Computed values

Compound; Symmetry; Functional; r²SCAN intrinsic SHC for a spin current polarized along its flow direction [ħ/e S/cm]; Intrinsic spin Hall conductivity calculated with r²SCAN [ħ/e S/cm]
rhombohedral Pt₃Se₂; R32, #155; r2SCAN, intrinsic part, bands filled at 300 K; 77; 316